First-principles data

Compound, Space group, System, Method, Remark, Result
the reaction Ru(Me-amd)2(CO)2* → Ru(Me-amd)2(CO)* + CO* on Ru(0001) precovered with 4.4 C2H5 per nm², -, "1.59 nm² cell, Me-amd: N,N'-dimethylacetamidinate", harmonic transition-state theory on RPBE//rev-vdW-DF2, "the layer rearranges into a higher form than its reference, and a lower one may exist; the barrier may be too high, as the path starts above the reactants' lowest state; the search may have missed a lower arrangement of the layer; may be too fast, as any rise to the separated fragments isn't counted; the reactant is unbound in this method, so this means little", "log10(k1/s⁻¹), forward step, T = 200 °C 8.1; log10(k1/s⁻¹), forward step, T = 300 °C 8.9; log10(k1/s⁻¹), forward step, T = 400 °C 9.5"
IrO₂, "P4₂/mnm, tetragonal", "boron trapped by the oxygen vacancy, B coordinated to 3 O, host Ir displaced off-site, vacancy formation energy included, B from B₂H₆ releasing H₂, removed O referenced to elemental O", DFT (r2SCAN), not checked against measurements, solution energy E_sol excluding zero-point energy 2.56 eV; dissolution energy including zero-point vibrational energy 2.25 eV
monolayer of SnS-type SnGeTe₂ whose upper sublayer holds Ge and Te and whose lower sublayer holds Sn and Te, -, "zigzag polar variant, lattice held at that of the polar form", DFT (LDA), not checked against measurements, energy referenced to the polar state 11.75 meV per 4-atom cell
"F-covered Ir(100) at a coverage of 3.4 F atoms/nm², starting from the clean surface", -, "removal of one surface atom as Ir(g), 1.18 nm² surface cell", r2SCAN+rVV10, not checked against measurements; an upper bound, "energy required for removal at the least strongly held site found, any ligands being taken from the surface 8.21 eV"
restructured bare β-Si₃N₄(0001) surface, -, "one impact of a neutral 35 eV Ar atom, θ = 0° from the surface normal, impact parameter b = 1.78 Å (N, depth 0.8 Å) and 0.46 Å (Si, depth 1.9 Å), T_slab = 0 K, depth = 0 at the topmost host atom, negative above", r2SCAN molecular dynamics, "one trajectory, not a mean", depth z of the projectile 1 fs into the simulation -2.12 Å; depth z of the projectile 6 fs into the simulation -1.47 Å; depth z of the projectile 11 fs into the simulation -0.82 Å; depth z of the projectile 16.2 fs into the simulation -0.17 Å; depth z of the projectile 21.9 fs into the simulation 0.46 Å; depth z of the projectile 24.9 fs into the simulation 0.69 Å
bare Mo(110), -, "intact adsorbed Hf(MeCp)2Me(OMe), coverage 0.65 per nm²", r2SCAN on r2SCAN+rVV10 geometries, "partly dissociated, with a bond stretched by over 18%; at best metastable, as a reacted form is lower", work function after adsorption 3.10 eV
Cu at the coherent Ir(111)/Ru(0001) interface, -, "preferred site, one solute per 0.77 nm², interface cell of 1:1 surface cells, relative rotation 0°, strain applied to Ru 0.5% and 0.5%", DFT (r2SCAN), "an idealized interface, with no sites tried inside the Ru", nearest Ir neighbour distance from the Cu solute 2.71 Å; atoms-in-molecules (AIM) charge of the Cu solute atom 0.39 e; Voronoi volume VV of solute Cu 14.2 Å^3
Ir(111)/Pca2_1-Hf₀.₅Zr₀.₅O₂(111)/Ir(111) junction in short circuit, -, "6 cation planes thick, ordered alloy, fcc Ir strained to fit the film, abrupt single-domain model, polarization counted from cubic fluorite, with 1/2 O removed and 1/2 F added for each outermost cation at its top interface, polarized toward the top interface", r2SCAN+rVV10, not checked against measurements, internal electric field along the film normal (positive along the polarization) -0.1 MV/cm
hydroxylated α-cristobalite SiO₂(101) with 4.9 single silanols per nm², -, "reaction O-W(NtBu)2(NMe2)* + O3 → O-W(NtBu)2(NMeCH2-OOOH)* (oxidant's insertion; following O-H* + W(NtBu)2(NMe2)2 → O-W(NtBu)2(NMe2)* + HNMe2; the grafted W is bonded to one O of the surface), 1.63 nm² surface cell", rev-vdW-DF2//r2SCAN+rVV10, not checked against measurements; a higher saddle may lie on the way; a lower path may exist; an electron probably moves on adsorption; one determinant describes ozone poorly; the surface has already gained unpaired spins, "energy barrier measured from the adsorbed state 0.39 eV; ΔE‡_overall, largest rise from any state to a subsequent one 0.39 eV"
amorphous Ga2O3, -, "O atom (bonded to 3 Ga; 2.81 Å from the defect) at an O vacancy with one H 3.0 Å away (charge -1; as H on metal; the missing O was bonded to 3 Ga; the metals nearest to the vacant site are Ga at 1.0 Å, Ga at 1.8 Å, Ga at 2.5 Å, Ga at 3.0 Å and Ga at 3.2 Å)", DFT (r2SCAN), "not checked against measurements; a learned potential made the glass; metals trap two of the electrons; includes a lasting rearrangement of the glass; without the cell's charged background, about 0.2 eV higher per unit of positive charge; with the core hole its sign may differ", initial-state O 1s binding energy relative to the average for oxygen in the defect-free film 0.05 eV; change in the atom's initial-state O 1s binding energy on introducing the defect -0.41 eV
Si₃H₈* → SiH₃SiH₂* + SiH₃* step on Si-terminated tetragonal-phase WSi₂(112) at a CO pre-coverage of 9.6 nm⁻², -, surface cell area 1.24 nm², RPBE//rev-vdW-DF2, "the surface itself rearranges; the layer rearranges into a lower form than its reference; the layer has a lower arrangement that the search missed; counts from the reactant's rearranged layer; the search may have missed a lower arrangement of the layer; may include a further rebuilding of the surface; the layer is metastable; a lower path may have been missed; no saddle, and the path may rise further; the reactant is unbound in this method, so this means little", Ea along the proposed path (from the adsorbed reactant) 3.04 eV
"Br-modified hydroxylated m-HfO₂(-111) (2.3 terminal + 2.3 bridging OH/nm², 0.8 OH/nm² replaced by Br)", -, "recoil ejection of Br from the surface, T = 0 K, cell area A = 1.31 nm², E_recoil = 5.641 eV, outward and ⊥ surface, outermost Br bound to 3 substrate Hf atoms, single trajectory", r2SCAN molecular dynamics, -, change in potential energy ΔU at t = 14.8 fs 0.46 eV; change in potential energy ΔU at t = 29.8 fs 1.09 eV; change in potential energy ΔU at t = 44.8 fs 1.58 eV; change in potential energy ΔU at t = 61.3 fs 2.02 eV; change in potential energy ΔU at t = 79.3 fs 2.41 eV
"bare Ge(100), with buckled dimers (p(2×2))", -, "C atom (bonded to 3 H and Al; one of 2 alike) of intact adsorbed AlMe2Cl, coverage 0.78 per nm²", HSE06 ΔSCF on r2SCAN+rVV10 geometries, "not checked against measurements; at best metastable, as a reacted form is lower", C 1s CLS (reference: C bonded to 3 H and Al in AlMe2Cl gas) -1.89 eV
gas-phase oxidative addition TaHCp2 + GeH4 → TaH2(GeH3)Cp2, -, -, r2SCAN-D4//ωB97X-D3(BJ), the same calculation in ωB97M-V missed its lab check on transition metals' reaction enthalpies; strong spin-orbit coupling is left out, enthalpy of reaction at 298 K -151.5 kJ mol⁻¹
the reaction SiH(CH3)3* → Si(CH3)3* + H* on Pt(111), -, -, rev-vdW-DF2, not checked against measurements, reaction energy with each species adsorbed separately -1.55 eV
Ta₄N₅, "I4/m, tetragonal", "oxygen trapped by the tantalum vacancy, O in a Ta vacancy surrounded by 3 Ta and 1 N, N host atoms displaced from ideal sites, vacancy creation included, O supplied from O₂ gas, removed Ta to pure Ta", RPBE on rescaled r2SCAN geometries, not checked against measurements, solution energy E_sol excluding zero-point energy 2.22 eV; solution energy including r2SCAN zero-point energy 2.25 eV
"transfer of one hydrogen atom from CH₃CH₂OH* to the surface, leaving CH₃CHOH*, on Rh(111) initially covered with 1.9 EtCp groups/nm²", -, surface cell area 1.57 nm², rev-vdW-DF2, this method missed its lab check on clean surfaces' barriers, transition-state energy relative to the adsorbed reactant 0.66 eV; reverse activation energy relative to the separately adsorbed products 0.74 eV
an O vacancy holding one H in amorphous Sn-Zn oxide (Sn:Zn = 2:1), -, "charge 0, with H bonded to Sn at 1.89 Å, Sn at 2.31 Å, and 2.54 Å from the nearest O", DFT (r2SCAN), a learned potential made the glass, H Bader charge -0.51 e
a-GeSe₂, -, "reaction Ge-Se + H2S → Ge-SH + H-Se of one molecule with one Ge-Se bond, for one 2.38 Å Ge–Se bond selected for low product energy, attacked Ge coordinated by 4 Se, leaving Se by 2 Ge, Ge–Se–Ge angle 81°", PBE0-D3(BJ) on r2SCAN+rVV10 geometries, the same calculation in r2SCAN+rVV10 missed its lab check on reaction energies; a learned potential made the glass, "energy change on reaction, starting from the free gas and the gas-free glass (negative when favoured) -0.27 eV"
fivefold site on the (100) surface of ScF₃, -, "ligand transfer F* + BCl3 → Cl* + BFCl2, which hands Cl to a top Sc atom (originally bonded to 5 F; already with 1 Cl in place of as many F), 1.62 nm² surface cell", r2SCAN+rVV10, other bonds change too; the saddle covers only part of the step; the saddle may be that of another motion, change in zero-point energy from the adsorbed state to the transition state -0.04 eV; ZPE correction to ETS (referenced to separated reactants) 0.01 eV
an In vacancy with added H near the interface of amorphous HfO2 on amorphous In2O3, -, 0.8 Å into the amorphous In2O3 from interface 1, DFT (r2SCAN), one site in one model; this method missed its lab check, "d(O-H), q = +2 0.972 Å; ν̃_harm(O-H), charge state +2 3653 cm⁻¹; anharmonic O–H stretching frequency, charge state +2 3465 cm⁻¹; harmonic O-D bond-stretching wavenumber, charge state q = +2 2659 cm⁻¹; anharmonic O–D stretching-mode wavenumber (q = +2) 2559 cm⁻¹"
"aqueous conversion of [Cr(C2H8NO)(OH)(H2O)4]³⁺ (octahedral, quartet, ligand bound by 1 alcohol OH, protonated at amine N and coordinated alcohol O) to [Cr(C2H7NO)(H2O)4]³⁺ (octahedral, quartet, ligand bound by 1 alcohol OH and 1 amine N, protonated at coordinated alcohol O)", -, "balanced by liquid water; ligand, in any protonation state: ethanolamine", r2SCAN-D4/SMD//B3LYP-D4 with no outer waters, not checked against measurements, ΔG°(25 °C) 7.1 kJ mol⁻¹
gas-phase dissociative ionization e⁻ + Hdmamp → CH3C(CH2)(CH3)OH + NMe2⁺ (rearranged) + 2 e⁻, -, parent molecule: 1-dimethylamino-2-methyl-2-propanol, CCSD(T)//ωB97X-D3(BJ), -, thermochemical threshold Eth(0 K) 9.15 eV
N(CH₃)₂ adsorbed on the (100) facet of NiAl with Al as the terminating layer, -, -, r2SCAN+rVV10//rev-vdW-DF2, the same calculation in rev-vdW-DF2 missed its lab check, "E_form (ref. CH₄(g), NH₃(g), H₂(g)) 0.53 eV"